Simulation summary

Crystal & System & Theory & Remark & net growth per cycle (GPC) of Pt at 100 °C [atoms/nm²] & net growth per cycle (GPC) of Si at 100 °C [atoms/nm²] & net growth per cycle (GPC) of Pt at 200 °C [atoms/nm²] & net growth per cycle (GPC) of Si at 200 °C [atoms/nm²] & net growth per cycle (GPC) of Pt at 300 °C [atoms/nm²] & net growth per cycle (GPC) of Si at 300 °C [atoms/nm²] \\
\hline
thermal ALD of PtSi on Si-terminated PtSi(011) (axes b < a < c) from Pt(CH3)3Cp, then SiH2I2 & doses: 10 Pa for 2 s then 100 Pa for 10 s, with 5 s purges & a mean-field microkinetic model on RPBE//rev-vdW-DF2 (worse than guessing on published processes) & this model missed its lab check; the model has no sink for the precursor's carbon, so any that stays limits growth; some by-products' volatility is assumed; no growth of PtSi; that may be false, as this functional puts deposition too far uphill & 0.00 & 0.00 & 0.00 & 0.00 & 0.00 & 0.00 \\